Computed values

With DFT (r2SCAN), we obtain for MoCoIr<sub>2</sub> (Amm2) an elastic stiffness constant C<sub>44</sub> of 185 GPa, an elastic stiffness constant C<sub>55</sub> of 140 GPa and an elastic stiffness constant C<sub>66</sub> of 134 GPa.